DFT results

[optB86b-vdW] triclinic ordered InSe2.5S0.5 (space group P1) (remark: doubtful): hole mass (harmonic mean over directions) = 0.892 m_e
[r2SCAN+SOC] AlSiTe3 (space group C2/m): hole mass (harmonic mean over directions) = 0.317 m_e
[TASK] tetragonal SnHfS4 (space group I-4): hole mass (harmonic mean over directions) = 1.386 m_e
[r2SCAN+rVV10] cubic ZnMnIn2F6 (space group Fm-3m) (remark: doubtful): hole mass (harmonic mean over directions) = 1.977 m_e
[DFT-LDA] trigonal BGa2As2Sb (space group P3m1): hole mass (harmonic mean over directions) = 0.137 m_e
[mTASK] tetragonal PbGa2MgN4 (space group I-42m): hole mass (harmonic mean over directions) = 0.354 m_e
[MS0] monoclinic SnZn2Cs2Te4 (space group C2/m): hole mass (harmonic mean over directions) = 0.790 m_e
[GGA-PBEsol] orthorhombic AlNaSTe (space group I2_12_12_1) (remark: doubtful): hole mass (harmonic mean over directions) = 0.507 m_e
[r2SCAN+D3(BJ)] CuCdI3 (space group C2/m) (remark: doubtful): hole mass (harmonic mean over directions) = 1.290 m_e
[AM05] cubic Sr2Ge (space group Fm-3m): hole mass (harmonic mean over directions) = 0.547 m_e, shear modulus (Hill average) = 16.19 GPa, Young's modulus (Hill average) = 41.02 GPa, elastic constant C11 = 66.80 GPa, elastic constant C12 = 10.63 GPa
[GGA-PBEsol] rhombohedral Rb3SbF6 (space group R3) (remark: doubtful): hole mass (harmonic mean over directions) = 6.005 m_e
[GGA-PBEsol] monoclinic Cd2Mg2Te3S (space group Cm): hole mass (harmonic mean over directions) = 0.314 m_e, shear modulus (Hill average) = 13.87 GPa, Young's modulus (Hill average) = 37.48 GPa, highest zone-centre vibration of the computed cell = 329.9 cm⁻¹, energy of mixing from MgCdS2 and MgCdTe2 in the Cm structure = 6.570 meV/atom, Poisson's ratio (Hill average) = 0.351
[optB88-vdW] rhombohedral CdK4As2 (space group R-3m) (remark: doubtful): hole mass (harmonic mean over directions) = 1.922 m_e
[vdW-DF] triclinic ordered Hf0.25Zr0.75O2 (space group P1) (remark: doubtful): hole mass (harmonic mean over directions) = 2.551 m_e
[HLE17] orthorhombic TiLuNO2 (space group I2_12_12_1): hole mass (harmonic mean over directions) = 0.896 m_e
[HSE06 hybrid DFT] tetragonal TaTiVO6 (space group P4_2nm) (remark: doubtful): hole mass (harmonic mean over directions) = 2.194 m_e
[GGA-PBEsol] Ba2SrCaTe4 (space group I4/mmm): hole mass (harmonic mean over directions) = 0.338 m_e, shear modulus (Hill average) = 19.68 GPa, Young's modulus (Hill average) = 49.61 GPa, highest zone-centre vibration of the computed cell = 133.8 cm⁻¹, energy of mixing from BaSrTe2 and BaCaTe2 in the P4/mmm structure = -0.519 meV/atom, Poisson's ratio (Hill average) = 0.261
[DFT-LDA] monoclinic CdZnBe2Te4 (space group Pm) (remark: doubtful): hole mass (harmonic mean over directions) = 0.289 m_e
[GGA-PBEsol] monoclinic SiGeC3 (space group Cm): hole mass (harmonic mean over directions) = 0.327 m_e, highest zone-centre vibration of the computed cell = 934.4 cm⁻¹
[DFT-LDA] monoclinic Ba4PI5 (space group C2/m) (remark: doubtful): hole mass (harmonic mean over directions) = 2.987 m_e
[r2SCAN+D3(BJ)] monoclinic ordered Ba0.375Sr0.625Si2 (space group Pm): hole mass (harmonic mean over directions) = 0.484 m_e
[MS1] orthorhombic Cu2SiS3 (space group Imm2) (remark: doubtful): hole mass (harmonic mean over directions) = 1.228 m_e
[r2SCAN meta-GGA] In3Al2As5 (space group Imm2): hole mass (harmonic mean over directions) = 0.154 m_e
[r2SCAN meta-GGA] rhombohedral ordered AlP0.6Sb0.4 (space group R3m): hole mass (harmonic mean over directions) = 0.300 m_e
[WC] trigonal ScGeIO6 (space group P312) (remark: doubtful: it relaxed to a cell whose proportions differ from the given one's by over 8%): hole mass (harmonic mean over directions) = 1.067 m_e
[r2SCAN+D4] rhombohedral LiK2Cs3Sb2 (space group R-3m) (remark: doubtful): hole mass (harmonic mean over directions) = 1.494 m_e
[TASK] cubic KPN2 (space group Fd-3m) (remark: doubtful): hole mass (harmonic mean over directions) = 0.585 m_e
[r2SCAN meta-GGA] orthorhombic GaLaTeSe (space group Pmc2_1): hole mass (harmonic mean over directions) = 0.256 m_e, highest zone-centre vibration of the computed cell = 203.4 cm⁻¹, energy of mixing from LaGaSe2 and LaGaTe2 in the Pmc21 structure = -0.534 meV/atom
[optB88-vdW] orthorhombic GaAlSrS4 (space group I222) (remark: doubtful): hole mass (harmonic mean over directions) = 0.909 m_e
[r2SCAN meta-GGA] monoclinic SnCd2SeS3 (space group Cm) (remark: doubtful): hole mass (harmonic mean over directions) = 0.563 m_e
[GGA-PBEsol] rhombohedral FeAlB2O6 (space group R-3) (remark: not the ground state; doubtful): hole mass (harmonic mean over directions) = 2.646 m_e
[GAM] ZnBr3 (space group C2): hole mass (harmonic mean over directions) = 2.225 m_e, shear modulus (Hill average) = 4.43 GPa, Young's modulus (Hill average) = 11.18 GPa, Poisson's ratio (Hill average) = 0.260, longitudinal speed of sound in a polycrystal = 1.955 km/s